Calculated properties

Compound, Case, Theory, Remark, log10 of the relative uptake rate on W(110) versus SiO₂ at 150 °C
clean W(110) compared with amorphous SiO₂ with an OH density of 4.1 nm⁻², "initial uptake of HfI4 after the inhibitor acetic acid (100 Pa; a full layer wherever it stays), partial pressure of the precursor: 10 Pa", transition-state theory on rev-vdW-DF2//r2SCAN+rVV10 (no better than guessing on published processes), "this method missed its lab check on sticking probabilities; first steps on ideal surfaces, not a film's selectivity; one patch of a glass that a learned potential made; the reference surface relaxed to a lower form; the slab has a lower form; this approach missed its lab check on selectivity; uptake on SiO2 may be too high; uptake on W(110) may be too low", -52.5